DFT results

Ti5TaCo6 (Cmmm), (010) surface, 12.5 Å film by DFT (r2SCAN) (remark: doubtful) → density of states within about 0.2 eV of the Fermi energy 0.668 states/eV per atom, spin polarization P close to the Fermi level 45.50 %, maximum local spin moment 1.424 Bohr magnetons
TiPt2 (Immm, No. 71), (010)-oriented surface, 7.5 Å thick film by HSE03+SOC → density of states within about 0.2 eV of the Fermi energy 0.827 states/eV per atom
Ag5Al2 (R-3m, No. 166) by r2SCAN+D3(BJ)-ATM → density of states within about 0.2 eV of the Fermi energy 0.256 states/eV per atom
ScIrGa (P-62m, No. 189), (10-10)-oriented surface, 18.2 Å thick film by DFT-PBEsol → density of states within about 0.2 eV of the Fermi energy 0.645 states/eV per atom
ZrPdSi (P-62m, No. 189), (10-10)-oriented surface, 22.8 Å thick film by hybrid DFT (HSE06) → density of states within about 0.2 eV of the Fermi energy 0.315 states/eV per atom
Ru2Ir3Zn (P4/mmm, No. 123) by r2SCAN+SOC → density of states within about 0.2 eV of the Fermi energy 0.680 states/eV per atom
CmAs, thin film exposing the (001) face, approx. 12 Å thick, with Sn on the outermost Cm sites by PBEsol+SOC → density of states within about 0.2 eV of the Fermi energy 0.292 states/eV per atom, maximum local spin moment 6.411 Bohr magnetons, largest absolute orbital contribution to an atom's magnetic moment 0.083 Bohr magnetons
MnCo3Al4 (P4/mmm, No. 123), (110)-oriented surface, 6.0 Å thick film by WC → density of states within about 0.2 eV of the Fermi energy 0.751 states/eV per atom, spin polarization P close to the Fermi level -15.22 %, maximum local spin moment 3.197 Bohr magnetons
CaLaNiCu (Amm2, No. 38), (110)-oriented surface, 5.7 Å thick film by DFT (r2SCAN) → density of states within about 0.2 eV of the Fermi energy 0.735 states/eV per atom
YCoSn (Pnma, No. 62), (100)-oriented surface, 14.4 Å thick film by EV93 → density of states within about 0.2 eV of the Fermi energy 0.728 states/eV per atom
Au3Cu2 (C2/m, No. 12), (001)-oriented surface, 4.5 Å thick film by HSE03+SOC (remark: doubtful: the k-mesh, or the interpolation on it, may be too coarse) → density of states within about 0.2 eV of the Fermi energy 0.231 states/eV per atom
CoCu (R-3m, No. 166) by hybrid DFT (HSE06) → density of states within about 0.2 eV of the Fermi energy 0.338 states/eV per atom, spin polarization P close to the Fermi level -35.13 %, maximum local spin moment 1.986 Bohr magnetons